With PBE, we obtain for C3Co4Fe3Y2 (space group P6/mmm, #191) a cell parameter a of 4.997 angstrom and a lattice parameter c of 12.58 angstrom.
Calculations on Al2Bi2EuO7 (space group R32, #155) with PBE+U yield a cell parameter a of 5.503 angstrom and a lattice parameter c of 23.69 angstrom.
Calculations on A15 Nb3Pt (space group Pm-3n) (+1.5% biaxial strain in the (111) plane) with r2SCAN yield a cell parameter a of 5.193 angstrom, a density of 11.24 g/cm³, an average nearest-neighbor distance of 2.668 angstrom, a d_min(Pt–first shell) of 2.884 angstrom, a maximum first-shell bond length around platinum of 2.922 angstrom and a (111) out-of-plane strain of -1.599 %. Experiment gives unstrained Nb3Pt (Pm-3n) a = 5.153 Å and a density of 11.5 g/cm³.
Calculations on FeGeIr2Ni4 (space group P4/mmm, #123) with PBE yield a cell parameter a of 5.138 angstrom, a lattice parameter c of 3.762 angstrom, a density of 12.50 g/cm³, an average nearest-neighbor distance of 2.539 angstrom, a d_min(Fe–first shell) of 2.569 angstrom and a maximum first-shell bond length around iron of 2.586 angstrom.
Calculations on Ge2InSbTe5 (space group P-3m1, #164) with rev-vdW-DF2 yield a cell parameter a of 4.233 angstrom, a lattice parameter c of 34.68 angstrom, a density of 6.295 g/cm³ and an average nearest-neighbor distance of 2.931 angstrom. As measured, it has a density of 6.4356 g/cm³ (trigonal, X-ray density from lattice parameters).
With PBE, we obtain for Mo3P4V (space group Pmm2, #25) (+1% uniaxial strain along [001]) a cell parameter a of 3.210 angstrom, a b of 6.359 angstrom, a lattice parameter c of 5.632 angstrom, a density of 6.684 g/cm³, an average nearest-neighbor distance of 2.436 angstrom and a d_min(P–first shell) of 2.421 angstrom.
Calculations on L10 FeNi with PBEsol yield a cell parameter a of 2.476 angstrom, a lattice parameter c of 3.542 angstrom, a density of 8.759 g/cm³, an average nearest-neighbor distance of 2.476 angstrom, a d_min(Ni–first shell) of 2.476 angstrom and a maximum first-shell bond length around nickel of 2.490 angstrom. Measurements on FeNi (P4/mmm) find a = 2.533, c = 3.582 Å (tetrataenite, X-ray diffraction). Measurements on FeNi (tetrataenite, P4/mmm) find a density of 8.28 g/cm³.
With PBE, we obtain for Zr3Mn3Bi2 (space group R32) (spins alternating (0001) planes) a cell parameter a of 7.863 angstrom, a lattice parameter c of 8.885 angstrom, a density of 8.970 g/cm³ and an average nearest-neighbor distance of 2.786 angstrom.
With PBEsol, we obtain for Al4CdO8Zn (space group F-43m, #216) a cell parameter a of 8.256 angstrom, a density of 4.884 g/cm³ and an average nearest-neighbor distance of 1.940 angstrom.
With PBEsol, we obtain for O8Ti3V (space group Cmmm, #65) a cell parameter a of 6.461 angstrom, a b of 6.494 angstrom, a lattice parameter c of 5.828 angstrom, a density of 4.380 g/cm³, an average nearest-neighbor distance of 1.925 angstrom and a d_min(V–first shell) of 1.903 angstrom.
Calculations on As4Ga3In (space group Amm2, #38) with r2SCAN yield a cell parameter a of 4.087 angstrom, a b of 8.177 angstrom, a lattice parameter c of 11.57 angstrom, a density of 5.357 g/cm³, an average nearest-neighbor distance of 2.476 angstrom and a d_min(As–first shell) of 2.437 angstrom.
With PBE+D3(BJ), we obtain for Hf4SSe6Te (space group P3m1, #156) (+3% uniaxial strain along [1-100]) a cell parameter a of 3.789 angstrom, a lattice parameter c of 24.37 angstrom, a density of 7.516 g/cm³, an average nearest-neighbor distance of 2.662 angstrom, a d_min(Se–first shell) of 2.643 angstrom and a maximum first-shell bond length around selenium of 2.715 angstrom.